DFT results

Task: estimate the SevenNet-l3i5 (machine-learned potential) result for the (11-20) surface plane of SrPdF6 in R-3m, No. 166 (3.6 Å thick layer).
Answer: E_surf 0.22 J/m²

Q: What does DFT-PBEsol give for the (11-20) surface plane of GaAl4N2As3 in R3m, No. 160 (3.7 Å thick layer) (remark: doubtful: the cells may differ in a second way, such as a distortion that only some of them made, so their differences needn't come from the stated change)?
A: The E_surf is 0.21 J/m².

Q: What does r2SCAN+SOC give for the (110) surface of RuPdGa2 in Fm-3m (10.7 Å film) (remark: doubtful: it includes the strain energy of another functional's geometry)?
A: The E_surf is 1.21 J/m².

Task: estimate the PET-OMat-S (machine-learned potential) result for the (010) surface of CrIr2Rh in Ama2 (9.3 Å film).
Answer: E_surf 2.53 J/m²

Task: estimate the mBEEF result for the (110) surface of TaCo4Al5 in P4/mmm (4.0 Å film) (remark: doubtful: it includes the strain energy of another functional's geometry).
Answer: E_surf 2.43 J/m²

Q: What does DFT-r2SCAN give for the (110) surface plane of Ta3NbMo2 in P4/mmm, No. 123 (4.5 Å thick layer)?
A: The E_surf is 2.73 J/m².

Task: estimate the MEAM (force field) result for the (100) surface plane of Fe2CoNi3 in Cmmm, No. 65 (6.9 Å thick layer).
Answer: E_surf 2.13 J/m²

Task: estimate the r2SCAN+D4 result for the (001) surface plane of LiCdBO3 in P-1, No. 2 (11.0 Å thick layer).
Answer: E_surf 0.51 J/m²

Q: What does r2SCAN+rVV10 give for the (101) surface plane of Mg4NbPd5 in P4/mmm, No. 123 (8.7 Å thick layer) (remark: doubtful: it includes the strain energy of another functional's geometry)?
A: The E_surf is 1.85 J/m².

Task: estimate the DFT-r2SCAN result for the (010) surface plane of PdSeI2 in P-1, No. 2 (6.3 Å thick layer) (remark: doubtful: it includes the strain energy of another functional's geometry).
Answer: E_surf 0.40 J/m²

Q: What does DFT-PBEsol give for the (100) surface plane of YIr2GaSi in P4/nmm, No. 129 (8.1 Å thick layer)?
A: The E_surf is 1.86 J/m².

Q: What does DFT-HSE06 give for the (110) surface plane of NiAu2Sn4 in C2/m, No. 12 (7.7 Å thick layer) (remark: doubtful: it includes the strain energy of another functional's geometry)?
A: The E_surf is 0.74 J/m².